Formula	Case	Functional	Remark	¹⁷O C_Q [MHz]	ηQ
non-crystalline In-Ga oxide of metal composition In:Ga = 1:1	O atom (bonded to 2 In and 2 Ga; 2.84 Å from the defect) at an O vacancy (charge 0; the missing O was bonded to 1 In and 2 Ga; nearest metals In at 1.5 Å, Ga at 1.8 Å, Ga at 2.5 Å, Ga at 3.0 Å and Ga at 3.6 Å)	r²SCAN	such values missed their lab check; a learned potential made the glass	2.60	0.36